crystal, system, theory, remark, net growth per cycle (GPC) of Ni at 100 °C [atoms/nm²]
deposition of nickel on Ni(111) by thermal ALD cycles of NiCl2/AlH3(N(CH3)3), "doses: 10 Pa for 2 s then 100 Pa for 10 s, with 5 s purges", a mean-field microkinetic model on rev-vdW-DF2 (worse than guessing on published processes), "this model missed its lab check; growth may be false or begin too cold, as the functionals may put it too far downhill; some by-products' volatility is assumed; no growth of Ni, with solid C favoured; the co-reactant alone keeps depositing its own metal; growth may be false, as a reactant would probably just condense; a gap in growth may be false, as a full layer can jam in the model", 0.00